First-principles data

adsorbed O2 on an isolated S-deficient MoS2 monolayer, one out of every 16 upper-face S atoms being absent, coverage 0.72 per nm², intact by HSE06-D3//r²SCAN+rVV10 (remark: not checked against measurements) -> adsorption energy (negative if bound) -2.02 eV
CoCp(CO)2 adsorbed on amorphous Al2O3 with 7.2 OH per nm², coverage 0.90 per nm², intact by RPBE-D3//r²SCAN+rVV10 (remark: not checked against measurements; one small patch, and a learned potential made the glass; the surface is metastable, as it has a lower form) -> adsorption energy (negative if bound) -0.82 eV
trimethylchlorosilane adsorbed on clean Cu2O(111), coverage 0.81 per nm², intact by rev-vdW-DF2//r²SCAN+rVV10 (remark: not checked against measurements; at best metastable, as a reacted form is lower in r2SCAN+rVV10) -> adsorption energy (negative if bound) -0.88 eV
Ta(NMe2)5 adsorbed on fluorinated monoclinic ZrO2(-111), with 18.0 F per nm², coverage 0.75 per nm², intact by ωB97M-V//r²SCAN+rVV10 (remark: not checked against measurements; the surface is metastable, as it has a lower form; a bond of the surface opens) -> adsorption energy (negative if bound) -1.82 eV
SiH3(NMe2) adsorbed on bare TiN(111), ending in Ti, coverage 1.08 per nm², intact by vdW-DF2 (remark: the same calculation in r2SCAN+rVV10 missed its lab check; at best metastable, as a reacted form is lower in r2SCAN+rVV10) -> adsorption energy (negative if bound) -2.36 eV
SiClF3 on δ-Ni2Si(100), Ni-terminated, in the b < a < c axis setting by RPBE//rev-vdW-DF2 (remark: the same calculation in rev-vdW-DF2 missed its lab check) -> adsorption energy (negative if bound) 0.12 eV, formation energy (against HF(g), SiH4(g), HCl(g) and H2(g)) -4.04 eV
AlEt3 adsorbed on Si(100)-(2×1), with one H on each dimer atom, coverage 0.85 per nm², intact by ωB97M-V//r²SCAN+rVV10 (remark: not checked against measurements; counts from the monomer, though the vapour can be largely dimers) -> adsorption energy (negative if bound) -0.78 eV
ZrCl4 adsorbed on amorphous SiO2 with 2.1 OSiMe3 and 2.1 OH per nm², coverage 0.69 per nm², intact by ωB97M-V//r²SCAN+rVV10 (remark: not checked against measurements; distant slab atoms move, so it may depend on the cell's size; one small patch, and a learned potential made the glass; the surface is metastable, as it has a lower form) -> adsorption energy (negative if bound) -1.56 eV
fluorinated m-HfO2(-111) (18.3 F/nm²) with adsorbed WF6, coverage 0.76 per nm², intact by r²SCAN+rVV10 (remark: not checked against measurements; the surface is metastable, as it has a lower form; a bond of the surface opens) -> adsorption energy (negative if bound) -0.52 eV
SiH4 adsorbed on hydroxylated MgO(111), with 13.1 bridging OH per nm², coverage 1.09 per nm², intact by HSE06-D3//r²SCAN+rVV10 (remark: not checked against measurements) -> adsorption energy (negative if bound) -0.29 eV
RuO4-adsorbed hydroxylated anatase TiO2 (001) surface, 4.7 terminal OH groups/nm², coverage 0.78 per nm², intact by RPA@PBEsol//r²SCAN+rVV10 (remark: not checked against measurements; the real surface's reconstruction is left out) -> adsorption energy (negative if bound) -0.41 eV
O2 on an otherwise clean Pd(111) surface, coverage 0.95 per nm², intact by vdW-DF2 (remark: the same calculation in r2SCAN+rVV10 missed its lab check) -> adsorption energy (negative if bound) -0.92 eV
Hf(MeCp)2Me(OMe) adsorbed on bare α-MoO3(010), coverage 0.77 per nm², intact by RPBE-D3//r²SCAN+rVV10 (remark: not checked against measurements; electrons probably enter the slab's conduction band, so it's sensitive to the cell and method; at best metastable, as a reacted form is lower in r2SCAN+rVV10) -> adsorption energy (negative if bound) -0.61 eV
PH3 adsorbed on the clean NiSi(010) surface, indexed in the Pnma setting with b shortest, coverage 0.89 per nm², intact by rev-vdW-DF2 (remark: not checked against measurements; the thin slab distorts; the surface is metastable, as it has a lower form; at best metastable, as a reacted form is lower in r2SCAN+rVV10) -> adsorption energy (negative if bound) -1.05 eV
Al(MeCp) adsorbed on Al/Sc-terminated Al3Sc(111) by optB88-vdW//rev-vdW-DF2 (remark: the same calculation in rev-vdW-DF2 missed its lab check) -> adsorption energy (negative if bound) -1.82 eV, formation energy (against Al(s), CH4(g) and H2(g)) 5.28 eV
tricarbonyl(2,3-dimethylbutadiene)ruthenium adsorbed on bare Ru(0001), coverage 0.99 per nm², intact by r²SCAN+rVV10 (remark: this method missed its lab check; at best metastable, as a reacted form is lower in r2SCAN+rVV10) -> adsorption energy (negative if bound) -4.14 eV
adsorbed BHBr2 on W(110) by optB88-vdW//rev-vdW-DF2 (remark: the same calculation in rev-vdW-DF2 missed its lab check; some starts fell apart, so it may be short-lived) -> adsorption energy (negative if bound) -2.69 eV, formation energy (against HBr(g), BH3(g) and H2(g)) -4.25 eV
SiF3I on the Si-terminated IrSi(011) surface (axes b < a < c) by r²SCAN+rVV10//rev-vdW-DF2 (remark: the same calculation in rev-vdW-DF2 missed its lab check) -> adsorption energy (negative if bound) -0.51 eV, formation energy (against HF(g), SiH4(g), HI(g) and H2(g)) -5.24 eV
Al(N(CH3)2)3/CoAl(110) (Al/Co-terminated) by RPBE//rev-vdW-DF2 (remark: the same calculation in rev-vdW-DF2 missed its lab check) -> adsorption energy (negative if bound) -0.68 eV, formation energy (against Al(s), CH4(g), NH3(g) and H2(g)) 5.78 eV
SiFI3 adsorbed on the Co/Si-terminated CoSi(100) surface by optB88-vdW//rev-vdW-DF2 (remark: the same calculation in rev-vdW-DF2 missed its lab check) -> adsorption energy (negative if bound) -2.85 eV, formation energy (against HF(g), SiH4(g), HI(g) and H2(g)) -6.12 eV
NH3 adsorbed on Ge(100)-(2×1), with one OH and one H on each dimer, and every OH on the same side of the row, coverage 0.78 per nm², intact by r²SCAN+rVV10 (remark: not checked against measurements) -> adsorption energy (negative if bound) -0.68 eV
TiCl4 adsorbed on bare GaN(10-10), coverage 1.01 per nm², intact by ωB97M-V//r²SCAN+rVV10 (remark: not checked against measurements; partly dissociated, with a bond stretched by over 18%) -> adsorption energy (negative if bound) -3.59 eV
AlH3(N(CH3)3) adsorbed on Al-terminated θ-CuAl2(001) precovered with 8.2 Cl per nm², 1.46 nm² cell by optB88-vdW//rev-vdW-DF2 (remark: the same calculation in rev-vdW-DF2 missed its lab check on clean surfaces; the surface itself rearranges) -> adsorption energy (negative if bound) -2.32 eV
cyclic C(CH2)CHCHCHCH adsorbed on the Rh(211) surface by rev-vdW-DF2 (remark: this method missed its lab check) -> adsorption energy (negative if bound) -3.72 eV, formation energy (against CH4(g) and H2(g)) 4.12 eV